[rSCAN] gamma-CuI (F-43m), (111) biaxial strain, ε = +2%: electron effective mass m* = 0.18 m_0; vs expt.: unstrained CuI (F-43m): electron mass 0.3 m_e (from emission band temperature shift, exciton-electron collision emission)
[PW91] ZnO, uniaxial strain ε = +2% along [1-100]: electron effective mass m* = 0.16 m_0; vs expt.: unstrained ZnO (P63mc): electron mass 0.27 m_e (mean value)